Computed values

At the DFT (r2SCAN) level, the C–vacancy pair (C_Si–V_Si) in Si (charge -1, Cs symmetry) shows a ⟨d(C–Si)⟩ (defect C, 3 neighbors, 64-site cell, 1 k-point) of 1.873 Å and a net spin magnetic moment of 1 Bohr magnetons.